With PW6B95-D3(BJ)//ωB97X-D3(BJ), we obtain for an intermediate of the gas-phase protolysis Ta(OH)3Cl2 + H2O → Ta(OH)4Cl + HCl (singlet, whose only reacting bonds are the old H-O and the new Ta-O, off the path) (remark: not checked against measurements) a ΔH(298 K) relative to separated reactants of 2.5 kJ/mol.

Calculations on the reaction O-GaMe2* + OH → O-GaMe(CH2)* + H2O (hydrogen abstraction by a radical; following O-H* + GaMe3 → O-GaMe2* + CH4; the grafted Ga is bonded to one O and one OH of the surface) on OH-terminated α-cristobalite SiO2(101) with 4.9 OH nm⁻² as single silanols (cell area 1.63 nm²) with RPBE//r²SCAN+rVV10 (remark: not checked against measurements; no other adsorption site was searched) yield an energy of adsorption of the unreacted species (exothermic taken as negative) of -0.28 eV.